Relaxed structures from a DFT study of the Ti vacancy on Si/Ti-terminated C54 TiSi2(100)

They can include metastable forms and reference structures, such as a clean host or a free molecule. Learned potentials proposed many of the starting structures, and made any amorphous part.

A slab (Si96Ti47), relaxed in r2SCAN with the first 54 atoms held:
143
Lattice="11.4295 -11.8382 0 6.3389 11.8382 0 0 0 23" pbc="T T F"
Ti 11.534 -8.879 6.5
Si 9.605 -6.881 6.5
Si 7.747 -4.957 6.5
Si 13.67 -4.957 6.5
Ti 5.819 -2.96 6.5
Ti 11.742 -2.96 6.5
Si 3.89 -0.962 6.5
Si 9.813 -0.962 6.5
Si 15.735 -0.962 6.5
Si 2.033 0.962 6.5
Si 7.956 0.962 6.5
Si 13.878 0.962 6.5
Ti 6.027 2.96 6.5
Ti 11.95 2.96 6.5
Si 4.098 4.957 6.5
Si 10.021 4.957 6.5
Si 8.164 6.881 6.5
Ti 6.235 8.879 6.5
Si 9.501 -9.84 7.695
Si 7.643 -7.917 7.695
Ti 5.715 -5.919 7.695
Ti 11.637 -5.919 7.695
Si 3.786 -3.921 7.695
Si 9.709 -3.921 7.695
Si 15.631 -3.921 7.695
Si 1.929 -1.998 7.695
Si 7.851 -1.998 7.695
Si 13.774 -1.998 7.695
Ti 0 0 7.695
Ti 5.923 0 7.695
Ti 11.845 0 7.695
Si 3.994 1.998 7.695
Si 9.917 1.998 7.695
Si 2.137 3.921 7.695
Si 8.06 3.921 7.695
Ti 6.131 5.919 7.695
Si 12.462 -9.84 8.889
Si 10.605 -7.917 8.889
Ti 8.676 -5.919 8.889
Si 6.747 -3.921 8.889
Si 12.67 -3.921 8.889
Si 4.89 -1.998 8.889
Si 10.813 -1.998 8.889
Ti 2.961 0 8.889
Ti 8.884 0 8.889
Ti 14.807 0 8.889
Si 6.955 1.998 8.889
Si 12.878 1.998 8.889
Si 5.098 3.921 8.889
Si 11.021 3.921 8.889
Ti 3.169 5.919 8.889
Ti 9.092 5.919 8.889
Si 7.163 7.917 8.889
Si 5.306 9.84 8.889
Si 0.905 -0.936 10.043
Si 5.013 0.979 10.049
Si 7.052 4.915 10.049
Si 5.221 6.879 10.037
Si 10.511 -10.859 10.074
Ti 8.579 -8.877 10.082
Si 12.554 -6.887 10.074
Si 4.795 -4.949 10.078
Si 10.722 -4.939 10.065
Ti 8.768 -2.963 10.077
Ti 14.713 -2.967 10.077
Ti 2.846 -2.949 10.069
Si 6.835 -0.994 10.067
Si 12.753 -0.958 10.062
Si 10.934 0.97 10.073
Ti 3.064 2.962 10.065
Ti 8.992 2.954 10.078
Si 12.968 4.937 10.07
Ti 6.239 8.886 11.217
Ti 11.541 -8.875 11.335
Si 9.635 -6.854 11.277
Si 7.723 -4.978 11.285
Si 13.671 -4.962 11.288
Ti 11.743 -2.951 11.316
Si 15.741 -0.973 11.31
Si 3.898 -0.926 11.26
Si 9.806 -0.949 11.27
Si 7.965 0.925 11.292
Si 13.913 0.931 11.29
Si 2.022 0.956 11.291
Ti 6.046 2.958 11.319
Ti 11.963 2.952 11.346
Si 4.115 4.99 11.261
Si 10.014 4.981 11.294
Si 8.122 6.831 11.266
Ti 5.788 -2.962 11.364
Si 7.749 -7.946 12.428
Si 9.64 -3.88 12.437
Si 1.951 -1.909 12.379
Si 13.761 -1.933 12.44
Si 3.997 1.95 12.435
Si 9.845 2.014 12.44
Si 2.284 3.886 12.396
Si 4.253 7.864 12.426
Si 9.859 7.993 12.375
Si 7.834 -1.984 12.499
Ti 5.919 -0.019 12.452
Ti 11.837 0.028 12.484
Ti 17.743 -0.011 12.485
Si 15.863 1.967 12.507
Si 8.083 3.908 12.524
Ti 6.136 5.906 12.511
Ti 11.647 -5.904 12.559
Ti 12.065 5.903 12.553
Si 12.748 -3.884 13.634
Si 10.767 -2.008 13.637
Si 4.998 3.972 13.611
Si 10.459 -7.856 13.664
Ti 8.703 -5.916 13.687
Ti 14.578 -5.907 13.684
Si 6.931 -3.997 13.72
Ti 2.962 0.048 13.665
Ti 8.983 -0.047 13.667
Ti 14.834 -0.034 13.667
Si 13.063 1.877 13.717
Si 10.896 3.974 13.743
Ti 9.131 5.937 13.688
Si 6.297 9.299 13.723
Si 7.029 1.785 13.814
Si 1.079 1.851 13.846
Si 4.808 -1.679 14.06
Si 4.672 -4.204 14.399
Si 12.661 -7.473 14.517
Si 14.786 -2.979 14.452
Si 10.638 -4.422 14.639
Si 10.895 1.37 14.581
Si 13.115 4.45 14.594
Si 7.139 7.15 14.638
Ti 8.853 9.031 14.698
Ti 8.726 -2.805 14.824
Ti 3.187 2.832 14.798
Ti 8.951 2.925 14.83
Si 10.534 -10.869 14.906
Si 6.852 -0.804 14.932
Si 0.839 -0.661 14.936
Si 5.075 0.892 14.912
Ti 15.02 2.838 14.858
Si 7.163 4.687 14.873
Si 5.174 5.969 15.133

A slab (Si96Ti47), relaxed in r2SCAN with the first 54 atoms held:
143
Lattice="11.4295 -11.8382 0 6.3389 11.8382 0 0 0 23" pbc="T T F"
Ti 11.534 -8.879 6.5
Si 9.605 -6.881 6.5
Si 7.747 -4.957 6.5
Si 13.67 -4.957 6.5
Ti 5.819 -2.96 6.5
Ti 11.742 -2.96 6.5
Si 3.89 -0.962 6.5
Si 9.813 -0.962 6.5
Si 15.735 -0.962 6.5
Si 2.033 0.962 6.5
Si 7.956 0.962 6.5
Si 13.878 0.962 6.5
Ti 6.027 2.96 6.5
Ti 11.95 2.96 6.5
Si 4.098 4.957 6.5
Si 10.021 4.957 6.5
Si 8.164 6.881 6.5
Ti 6.235 8.879 6.5
Si 9.501 -9.84 7.695
Si 7.643 -7.917 7.695
Ti 5.715 -5.919 7.695
Ti 11.637 -5.919 7.695
Si 3.786 -3.921 7.695
Si 9.709 -3.921 7.695
Si 15.631 -3.921 7.695
Si 1.929 -1.998 7.695
Si 7.851 -1.998 7.695
Si 13.774 -1.998 7.695
Ti 0 0 7.695
Ti 5.923 0 7.695
Ti 11.845 0 7.695
Si 3.994 1.998 7.695
Si 9.917 1.998 7.695
Si 2.137 3.921 7.695
Si 8.06 3.921 7.695
Ti 6.131 5.919 7.695
Si 12.462 -9.84 8.889
Si 10.605 -7.917 8.889
Ti 8.676 -5.919 8.889
Si 6.747 -3.921 8.889
Si 12.67 -3.921 8.889
Si 4.89 -1.998 8.889
Si 10.813 -1.998 8.889
Ti 2.961 0 8.889
Ti 8.884 0 8.889
Ti 14.807 0 8.889
Si 6.955 1.998 8.889
Si 12.878 1.998 8.889
Si 5.098 3.921 8.889
Si 11.021 3.921 8.889
Ti 3.169 5.919 8.889
Ti 9.092 5.919 8.889
Si 7.163 7.917 8.889
Si 5.306 9.84 8.889
Si 10.52 -10.878 10.046
Si 5.021 0.948 10.036
Si 12.54 -6.856 10.055
Si 4.798 -4.941 10.078
Si 10.719 -4.926 10.06
Ti 2.853 -2.952 10.076
Ti 8.779 -2.958 10.087
Ti 14.709 -2.969 10.078
Si 6.841 -0.989 10.056
Si 12.76 -0.983 10.075
Si 10.931 0.979 10.079
Ti 14.916 2.947 10.075
Ti 3.06 2.967 10.05
Ti 8.985 2.972 10.075
Si 12.966 4.936 10.073
Si 7.042 4.951 10.053
Si 5.214 6.891 10.068
Si 7.263 10.858 10.066
Ti 11.538 -8.874 11.274
Si 9.629 -6.861 11.261
Si 7.742 -4.989 11.296
Si 13.713 -4.984 11.293
Si 3.849 -0.94 11.298
Si 9.804 -0.934 11.308
Si 15.755 -0.941 11.274
Si 7.95 0.939 11.273
Si 13.879 0.929 11.276
Si 2.022 0.989 11.273
Ti 6.038 2.942 11.284
Si 4.103 4.925 11.293
Si 10.008 4.988 11.284
Si 8.152 6.858 11.283
Ti 6.243 8.88 11.326
Ti 11.752 -2.973 11.36
Ti 5.81 -2.948 11.357
Ti 11.946 2.963 11.357
Si 4.022 1.928 12.346
Si 7.762 -7.967 12.411
Si 13.501 -7.804 12.4
Si 13.905 -2.039 12.421
Ti 0.029 0 12.447
Ti 5.93 -0.046 12.422
Si 9.806 2.053 12.427
Si 9.988 7.964 12.419
Ti 11.62 -5.835 12.475
Si 9.635 -3.885 12.455
Si 7.852 -1.996 12.533
Si 1.933 -1.948 12.523
Si 15.873 1.959 12.455
Si 8.031 3.949 12.483
Ti 6.103 5.922 12.456
Si 4.22 7.88 12.52
Ti 11.85 0.021 12.56
Ti 12.054 5.883 12.551
Si 10.619 -7.887 13.588
Si 5.267 3.849 13.642
Si 12.291 -9.766 13.653
Ti 8.761 -5.972 13.678
Si 6.922 -4.063 13.741
Si 16.685 -1.865 13.731
Ti 8.857 0.048 13.684
Ti 14.799 0.002 13.665
Ti 2.957 0.107 13.72
Si 6.864 1.913 13.73
Ti 3.211 5.846 13.687
Ti 9.117 5.919 13.669
Si 12.872 -4.068 13.769
Si 10.657 -1.884 13.762
Si 4.76 -1.825 13.796
Si 13.037 1.93 13.785
Si 10.876 3.981 13.787
Si 7.228 7.778 13.765
Si 3.071 2.964 14.388
Si 4.699 -4.411 14.541
Si 10.656 -4.511 14.603
Si 12.89 -1.509 14.566
Si 10.768 1.51 14.598
Si 13.159 4.401 14.59
Ti 8.795 -9.039 14.795
Ti 14.853 -3.051 14.843
Ti 2.751 -2.851 14.829
Ti 8.781 3.085 14.808
Ti 8.737 -2.91 14.862
Si 6.868 -1.169 14.891
Si 5.191 0.487 14.932
Si 16.995 0.73 14.893
Si 6.934 5.175 14.882
Si 5.279 6.941 14.899
Si 7.202 10.795 14.887

A slab (Si96Ti47), relaxed in r2SCAN with the first 54 atoms held:
143
Lattice="11.4295 -11.8382 0 6.3389 11.8382 0 0 0 23" pbc="T T F"
Ti 11.534 -8.879 6.5
Si 9.605 -6.881 6.5
Si 7.747 -4.957 6.5
Si 13.67 -4.957 6.5
Ti 5.819 -2.96 6.5
Ti 11.742 -2.96 6.5
Si 3.89 -0.962 6.5
Si 9.813 -0.962 6.5
Si 15.735 -0.962 6.5
Si 2.033 0.962 6.5
Si 7.956 0.962 6.5
Si 13.878 0.962 6.5
Ti 6.027 2.96 6.5
Ti 11.95 2.96 6.5
Si 4.098 4.957 6.5
Si 10.021 4.957 6.5
Si 8.164 6.881 6.5
Ti 6.235 8.879 6.5
Si 9.501 -9.84 7.695
Si 7.643 -7.917 7.695
Ti 5.715 -5.919 7.695
Ti 11.637 -5.919 7.695
Si 3.786 -3.921 7.695
Si 9.709 -3.921 7.695
Si 15.631 -3.921 7.695
Si 1.929 -1.998 7.695
Si 7.851 -1.998 7.695
Si 13.774 -1.998 7.695
Ti 0 0 7.695
Ti 5.923 0 7.695
Ti 11.845 0 7.695
Si 3.994 1.998 7.695
Si 9.917 1.998 7.695
Si 2.137 3.921 7.695
Si 8.06 3.921 7.695
Ti 6.131 5.919 7.695
Si 12.462 -9.84 8.889
Si 10.605 -7.917 8.889
Ti 8.676 -5.919 8.889
Si 6.747 -3.921 8.889
Si 12.67 -3.921 8.889
Si 4.89 -1.998 8.889
Si 10.813 -1.998 8.889
Ti 2.961 0 8.889
Ti 8.884 0 8.889
Ti 14.807 0 8.889
Si 6.955 1.998 8.889
Si 12.878 1.998 8.889
Si 5.098 3.921 8.889
Si 11.021 3.921 8.889
Ti 3.169 5.919 8.889
Ti 9.092 5.919 8.889
Si 7.163 7.917 8.889
Si 5.306 9.84 8.889
Si 10.529 -10.863 10.043
Si 5.008 0.98 10.049
Si 7.046 4.939 10.049
Si 12.954 4.943 10.043
Ti 8.572 -8.879 10.092
Si 12.548 -6.9 10.081
Si 4.802 -4.951 10.07
Si 10.726 -4.915 10.056
Ti 2.857 -2.959 10.068
Ti 14.705 -2.975 10.081
Ti 8.778 -2.944 10.081
Si 6.837 -0.98 10.051
Si 12.757 -1.004 10.056
Si 10.935 0.981 10.081
Ti 3.067 2.953 10.072
Ti 8.987 2.966 10.072
Si 5.216 6.9 10.051
Si 7.252 10.87 10.07
Si 9.666 -6.836 11.236
Si 13.816 0.917 11.236
Si 7.734 -4.976 11.262
Si 13.657 -4.994 11.291
Ti 5.822 -2.951 11.331
Si 3.894 -0.926 11.275
Si 9.827 -0.925 11.291
Si 15.75 -0.943 11.262
Si 2.047 0.944 11.287
Si 7.953 0.935 11.277
Ti 6.027 2.96 11.297
Si 4.101 4.984 11.276
Si 10.007 4.976 11.287
Si 8.16 6.844 11.274
Ti 6.231 8.87 11.331
Ti 11.531 -8.882 11.356
Ti 11.742 -2.959 11.354
Ti 11.952 2.963 11.356
Si 7.703 -7.797 12.293
Si 15.78 1.878 12.293
Si 9.621 -3.874 12.432
Si 2.049 -2.006 12.399
Si 13.862 -2.044 12.432
Ti 5.933 -0.022 12.444
Si 9.771 2.073 12.405
Si 2.282 3.846 12.405
Ti 6.121 5.941 12.444
Si 10.003 7.927 12.399
Ti 11.423 -11.821 12.499
Si 7.843 -1.942 12.501
Si 4.028 1.961 12.487
Si 8.026 3.959 12.487
Ti 12.06 5.902 12.499
Si 4.211 7.862 12.501
Ti 11.615 -5.954 12.594
Ti 11.868 0.035 12.594
Si 6.93 -4.004 13.628
Si 16.554 -1.915 13.628
Si 10.291 -7.93 13.708
Ti 8.678 -5.906 13.663
Ti 14.546 -5.947 13.673
Si 12.781 -3.977 13.741
Si 10.702 -1.942 13.741
Ti 2.929 0.005 13.666
Ti 8.938 0.028 13.674
Ti 14.805 -0.013 13.663
Si 6.968 1.87 13.735
Si 13.192 2.012 13.708
Si 5.087 4.049 13.736
Ti 9.126 5.915 13.665
Si 1.117 1.872 13.831
Si 10.937 4.047 13.831
Si 7.172 7.684 13.949
Si 4.882 -1.764 13.952
Si 12.629 -7.52 14.495
Si 4.78 -4.454 14.479
Si 10.854 1.602 14.495
Si 7.274 10.376 14.481
Si 10.208 -10.198 14.558
Si 10.565 -4.425 14.631
Si 12.918 -1.494 14.631
Si 13.275 4.28 14.558
Ti 14.823 -3.118 14.845
Ti 2.857 -2.96 14.782
Ti 8.66 -2.8 14.845
Ti 3.218 2.828 14.797
Ti 8.835 3.093 14.797
Si 5.068 0.839 14.882
Si 6.986 5.083 14.882
Si 6.841 -0.815 14.952
Si 5.213 6.737 14.951

A slab (Si96Ti47), relaxed in r2SCAN with the first 54 atoms held:
143
Lattice="11.4295 -11.8382 0 6.3389 11.8382 0 0 0 23" pbc="T T F"
Ti 11.534 -8.879 6.5
Si 9.605 -6.881 6.5
Si 7.747 -4.957 6.5
Si 13.67 -4.957 6.5
Ti 5.819 -2.96 6.5
Ti 11.742 -2.96 6.5
Si 3.89 -0.962 6.5
Si 9.813 -0.962 6.5
Si 15.735 -0.962 6.5
Si 2.033 0.962 6.5
Si 7.956 0.962 6.5
Si 13.878 0.962 6.5
Ti 6.027 2.96 6.5
Ti 11.95 2.96 6.5
Si 4.098 4.957 6.5
Si 10.021 4.957 6.5
Si 8.164 6.881 6.5
Ti 6.235 8.879 6.5
Si 9.501 -9.84 7.695
Si 7.643 -7.917 7.695
Ti 5.715 -5.919 7.695
Ti 11.637 -5.919 7.695
Si 3.786 -3.921 7.695
Si 9.709 -3.921 7.695
Si 15.631 -3.921 7.695
Si 1.929 -1.998 7.695
Si 7.851 -1.998 7.695
Si 13.774 -1.998 7.695
Ti 0 0 7.695
Ti 5.923 0 7.695
Ti 11.845 0 7.695
Si 3.994 1.998 7.695
Si 9.917 1.998 7.695
Si 2.137 3.921 7.695
Si 8.06 3.921 7.695
Ti 6.131 5.919 7.695
Si 12.462 -9.84 8.889
Si 10.605 -7.917 8.889
Ti 8.676 -5.919 8.889
Si 6.747 -3.921 8.889
Si 12.67 -3.921 8.889
Si 4.89 -1.998 8.889
Si 10.813 -1.998 8.889
Ti 2.961 0 8.889
Ti 8.884 0 8.889
Ti 14.807 0 8.889
Si 6.955 1.998 8.889
Si 12.878 1.998 8.889
Si 5.098 3.921 8.889
Si 11.021 3.921 8.889
Ti 3.169 5.919 8.889
Ti 9.092 5.919 8.889
Si 7.163 7.917 8.889
Si 5.306 9.84 8.889
Si 12.518 -6.859 10.037
Si 5.042 0.94 10.037
Si 5.222 6.913 10.041
Si 7.248 10.845 10.041
Si 10.51 -10.846 10.065
Ti 8.575 -8.882 10.086
Si 4.801 -4.946 10.075
Si 10.72 -4.934 10.062
Ti 8.78 -2.96 10.078
Ti 14.708 -2.969 10.064
Ti 2.852 -2.95 10.064
Si 6.84 -0.985 10.062
Si 12.76 -0.973 10.075
Si 10.935 0.982 10.073
Ti 3.065 2.959 10.063
Ti 8.986 2.963 10.086
Si 7.05 4.927 10.065
Si 12.964 4.937 10.073
Si 1.93 0.944 11.239
Si 4.201 4.975 11.239
Si 9.61 -6.855 11.29
Si 7.733 -4.987 11.288
Si 13.684 -4.979 11.271
Ti 5.813 -2.952 11.339
Ti 11.748 -2.967 11.339
Si 15.746 -0.952 11.271
Si 3.876 -0.94 11.271
Si 9.827 -0.932 11.288
Si 7.95 0.935 11.29
Si 13.895 0.934 11.293
Si 10.004 4.986 11.293
Si 8.153 6.871 11.271
Ti 6.235 8.879 11.304
Ti 11.539 -8.863 11.352
Ti 6.021 2.944 11.352
Ti 11.95 2.96 11.357
Si 3.906 1.786 12.147
Si 2.225 4.133 12.147
Si 7.736 -7.96 12.433
Si 13.897 -2.047 12.411
Si 9.825 2.04 12.433
Si 10.002 7.967 12.411
Si 9.524 -9.857 12.527
Ti 11.621 -5.877 12.502
Si 9.653 -3.905 12.455
Si 7.907 -2.014 12.455
Si 1.9 -1.945 12.483
Ti 5.939 -0.043 12.502
Ti 17.732 0.028 12.453
Si 8.037 3.937 12.527
Ti 6.167 5.892 12.453
Si 4.231 7.864 12.483
Ti 11.861 -0.007 12.557
Ti 12.038 5.926 12.557
Si 10.451 -7.816 13.694
Ti 8.658 -5.921 13.679
Ti 14.52 -5.903 13.664
Si 6.852 -3.961 13.728
Si 12.791 -3.959 13.725
Si 4.77 -1.96 13.725
Si 10.709 -1.958 13.727
Ti 3.041 -0.016 13.665
Ti 8.902 0.002 13.679
Ti 14.815 -0.035 13.673
Si 7.109 1.897 13.695
Ti 9.084 5.954 13.673
Si 7.114 7.835 13.725
Si 5.355 9.922 13.724
Si 13.028 1.908 13.771
Si 10.871 4.011 13.771
Si 1.2 1.723 13.933
Si 4.931 4.196 13.931
Si 12.77 -7.767 14.306
Si 4.79 1.847 14.307
Si 10.626 -4.603 14.637
Si 4.633 -4.402 14.597
Si 12.927 -1.517 14.597
Si 6.934 -1.316 14.638
Si 10.807 1.484 14.605
Si 13.092 4.436 14.605
Ti 14.89 -3.107 14.8
Ti 8.78 -2.96 14.848
Ti 9.008 9.026 14.801
Si 10.566 -10.883 14.905
Si 0.875 -0.747 14.912
Ti 15.028 2.836 14.868
Ti 8.871 3.083 14.868
Si 6.994 4.964 14.905
Si 5.256 6.666 14.912

A slab (Si96Ti47), relaxed in r2SCAN with the first 54 atoms held:
143
Lattice="11.4295 -11.8382 0 6.3389 11.8382 0 0 0 23" pbc="T T F"
Ti 11.534 -8.879 6.5
Si 9.605 -6.881 6.5
Si 7.747 -4.957 6.5
Si 13.67 -4.957 6.5
Ti 5.819 -2.96 6.5
Ti 11.742 -2.96 6.5
Si 3.89 -0.962 6.5
Si 9.813 -0.962 6.5
Si 15.735 -0.962 6.5
Si 2.033 0.962 6.5
Si 7.956 0.962 6.5
Si 13.878 0.962 6.5
Ti 6.027 2.96 6.5
Ti 11.95 2.96 6.5
Si 4.098 4.957 6.5
Si 10.021 4.957 6.5
Si 8.164 6.881 6.5
Ti 6.235 8.879 6.5
Si 9.501 -9.84 7.695
Si 7.643 -7.917 7.695
Ti 5.715 -5.919 7.695
Ti 11.637 -5.919 7.695
Si 3.786 -3.921 7.695
Si 9.709 -3.921 7.695
Si 15.631 -3.921 7.695
Si 1.929 -1.998 7.695
Si 7.851 -1.998 7.695
Si 13.774 -1.998 7.695
Ti 0 0 7.695
Ti 5.923 0 7.695
Ti 11.845 0 7.695
Si 3.994 1.998 7.695
Si 9.917 1.998 7.695
Si 2.137 3.921 7.695
Si 8.06 3.921 7.695
Ti 6.131 5.919 7.695
Si 12.462 -9.84 8.889
Si 10.605 -7.917 8.889
Ti 8.676 -5.919 8.889
Si 6.747 -3.921 8.889
Si 12.67 -3.921 8.889
Si 4.89 -1.998 8.889
Si 10.813 -1.998 8.889
Ti 2.961 0 8.889
Ti 8.884 0 8.889
Ti 14.807 0 8.889
Si 6.955 1.998 8.889
Si 12.878 1.998 8.889
Si 5.098 3.921 8.889
Si 11.021 3.921 8.889
Ti 3.169 5.919 8.889
Ti 9.092 5.919 8.889
Si 7.163 7.917 8.889
Si 5.306 9.84 8.889
Si 12.528 -6.883 10.022
Si 5.216 6.918 10.043
Si 10.52 -10.854 10.071
Ti 8.575 -8.883 10.082
Si 4.801 -4.929 10.057
Si 10.721 -4.947 10.058
Ti 8.78 -2.971 10.068
Ti 14.705 -2.967 10.062
Si 6.838 -0.986 10.056
Si 12.761 -0.975 10.063
Si 5.015 0.966 10.084
Si 10.938 0.973 10.063
Ti 3.087 2.943 10.094
Ti 8.992 2.96 10.077
Si 7.047 4.926 10.067
Si 12.967 4.934 10.068
Ti 9.189 8.88 10.062
Si 7.244 10.879 10.061
Si 4.199 4.979 11.211
Si 9.609 -6.861 11.286
Si 7.723 -4.984 11.283
Si 13.663 -4.988 11.262
Ti 5.81 -2.961 11.337
Ti 11.742 -2.976 11.316
Si 3.864 -0.956 11.273
Si 9.82 -0.954 11.27
Si 15.736 -0.95 11.274
Si 7.953 0.921 11.297
Si 13.905 0.934 11.293
Si 2.04 0.962 11.334
Ti 11.953 2.957 11.347
Si 10.042 5.007 11.267
Si 8.13 6.862 11.261
Ti 6.217 8.876 11.302
Ti 11.554 -8.874 11.359
Ti 6.023 2.949 11.369
Si 13.634 -7.692 12.157
Si 7.738 -7.965 12.427
Si 9.639 -3.917 12.426
Si 15.565 -3.909 12.443
Si 13.832 -2.011 12.429
Si 9.852 1.987 12.444
Si 8.225 3.901 12.385
Si 10.018 7.917 12.408
Si 8.243 9.852 12.432
Si 9.528 -9.854 12.522
Ti 11.609 -5.874 12.5
Si 7.867 -2.01 12.488
Ti 5.935 -0.061 12.458
Ti 11.855 -0.006 12.514
Ti 17.745 0.018 12.452
Si 4.066 1.849 12.547
Ti 6.127 5.913 12.508
Ti 12.041 5.913 12.557
Si 4.675 3.957 13.584
Si 7.236 7.881 13.64
Si 10.45 -7.81 13.704
Ti 8.651 -5.926 13.675
Ti 14.517 -5.9 13.674
Si 6.842 -3.978 13.723
Si 12.755 -3.927 13.691
Si 4.808 -1.966 13.69
Si 10.722 -1.986 13.683
Ti 2.969 -0.114 13.669
Ti 8.944 -0.03 13.661
Ti 14.842 -0.036 13.676
Ti 9.019 5.93 13.707
Si 5.335 9.859 13.739
Si 13.04 1.88 13.765
Si 10.841 4.013 13.786
Si 1.238 1.752 13.899
Si 12.745 -7.733 14.332
Si 6.917 1.454 14.252
Si 6.907 4.195 14.342
Si 10.597 -4.56 14.616
Si 4.63 -4.435 14.611
Si 12.842 -1.328 14.633
Si 10.882 1.347 14.615
Si 13.08 4.413 14.588
Si 5.115 7.224 14.6
Ti 8.739 -2.909 14.826
Ti 14.729 -2.941 14.807
Ti 2.72 -2.785 14.801
Ti 8.914 2.865 14.786
Si 10.599 -10.835 14.891
Si 6.949 -1.079 14.883
Si 0.799 -0.794 14.916
Ti 15.023 2.829 14.864
Si 5.015 0.263 15.054

A slab (Si96Ti47), relaxed in r2SCAN with the first 54 atoms held:
143
Lattice="11.4295 -11.8382 0 6.3389 11.8382 0 0 0 23" pbc="T T F"
Ti 11.534 -8.879 6.5
Si 9.605 -6.881 6.5
Si 7.747 -4.957 6.5
Si 13.67 -4.957 6.5
Ti 5.819 -2.96 6.5
Ti 11.742 -2.96 6.5
Si 3.89 -0.962 6.5
Si 9.813 -0.962 6.5
Si 15.735 -0.962 6.5
Si 2.033 0.962 6.5
Si 7.956 0.962 6.5
Si 13.878 0.962 6.5
Ti 6.027 2.96 6.5
Ti 11.95 2.96 6.5
Si 4.098 4.957 6.5
Si 10.021 4.957 6.5
Si 8.164 6.881 6.5
Ti 6.235 8.879 6.5
Si 9.501 -9.84 7.695
Si 7.643 -7.917 7.695
Ti 5.715 -5.919 7.695
Ti 11.637 -5.919 7.695
Si 3.786 -3.921 7.695
Si 9.709 -3.921 7.695
Si 15.631 -3.921 7.695
Si 1.929 -1.998 7.695
Si 7.851 -1.998 7.695
Si 13.774 -1.998 7.695
Ti 0 0 7.695
Ti 5.923 0 7.695
Ti 11.845 0 7.695
Si 3.994 1.998 7.695
Si 9.917 1.998 7.695
Si 2.137 3.921 7.695
Si 8.06 3.921 7.695
Ti 6.131 5.919 7.695
Si 12.462 -9.84 8.889
Si 10.605 -7.917 8.889
Ti 8.676 -5.919 8.889
Si 6.747 -3.921 8.889
Si 12.67 -3.921 8.889
Si 4.89 -1.998 8.889
Si 10.813 -1.998 8.889
Ti 2.961 0 8.889
Ti 8.884 0 8.889
Ti 14.807 0 8.889
Si 6.955 1.998 8.889
Si 12.878 1.998 8.889
Si 5.098 3.921 8.889
Si 11.021 3.921 8.889
Ti 3.169 5.919 8.889
Ti 9.092 5.919 8.889
Si 7.163 7.917 8.889
Si 5.306 9.84 8.889
Si 10.518 -10.851 10.028
Si 4.828 -4.951 10.017
Si 7.044 4.893 10.045
Ti 8.582 -8.871 10.064
Si 12.559 -6.888 10.067
Si 10.718 -4.913 10.065
Ti 14.7 -2.975 10.069
Ti 8.777 -2.949 10.085
Si 6.827 -0.981 10.067
Si 12.755 -0.97 10.057
Si 5.005 0.974 10.065
Si 10.939 0.98 10.065
Ti 3.058 2.959 10.076
Ti 8.988 2.96 10.071
Si 12.976 4.951 10.06
Si 5.217 6.869 10.06
Ti 9.178 8.879 10.09
Si 7.254 10.869 10.088
Ti 11.54 -8.891 11.248
Si 15.782 -0.907 11.244
Si 10.058 4.997 11.246
Si 8.05 6.832 11.195
Si 9.664 -6.855 11.292
Si 7.751 -4.966 11.294
Si 13.6 -4.992 11.316
Ti 11.728 -2.938 11.34
Si 3.877 -0.974 11.314
Si 9.808 -0.935 11.282
Si 7.941 0.938 11.29
Si 13.9 0.943 11.267
Si 2.03 0.957 11.298
Ti 11.984 2.968 11.341
Si 4.091 4.949 11.291
Ti 6.242 8.862 11.316
Ti 5.802 -2.974 11.352
Ti 6.014 2.959 11.358
Si 10.048 7.677 12.156
Si 7.815 -7.929 12.394
Si 15.536 -3.935 12.38
Si 13.957 -2.013 12.357
Ti 5.908 0 12.447
Si 9.852 2.005 12.41
Si 15.847 1.967 12.444
Si 8.214 3.918 12.388
Si 9.688 -3.889 12.502
Si 7.804 -1.97 12.521
Si 1.849 -1.907 12.507
Ti 11.864 0.015 12.511
Si 3.955 1.98 12.488
Si 2.115 3.946 12.495
Ti 6.117 5.877 12.51
Ti 12.089 5.876 12.506
Ti 11.448 -11.759 12.586
Ti 11.606 -5.915 12.615
Si 7.538 7.853 13.538
Si 16.602 -1.896 13.588
Ti 2.945 0.002 13.623
Ti 8.668 -5.897 13.68
Si 6.905 -4.004 13.685
Si 10.599 -1.904 13.676
Ti 8.908 0.025 13.656
Ti 14.776 -0.02 13.658
Si 13.091 1.963 13.72
Si 4.852 3.922 13.717
Si 10.922 3.952 13.712
Ti 9.157 5.899 13.703
Ti 3.279 5.953 13.706
Si 11.558 -8.971 13.888
Si 4.748 -1.715 13.964
Si 6.939 1.648 14.091
Si 4.625 -4.087 14.317
Si 12.789 -4.37 14.35
Si 12.797 -1.61 14.401
Si 7.065 4.365 14.439
Si 5.373 7.505 14.436
Si 13.124 4.463 14.542
Si 10.904 1.381 14.561
Ti 8.857 -8.813 14.708
Ti 2.816 2.791 14.728
Si 10.528 -4.527 14.841
Ti 14.768 -2.975 14.784
Ti 8.977 2.906 14.795
Ti 8.67 -2.809 14.857
Si 6.819 -0.851 14.886
Si 4.917 0.813 14.916
Si 12.81 -6.923 14.966
Si 1.079 0.921 14.977
Si 16.619 0.923 15.009
Si 10.531 -6.973 15.062
